Computed values

Crystal, Space group, Method, Result
V6PdSn, Pm-3, DFT (r2SCAN), maximum spin moment within an atomic sphere 1.11 μB
Fr2AsCl5, I4mm, r2SCAN+rVV10, E_f -1.62 eV atom⁻¹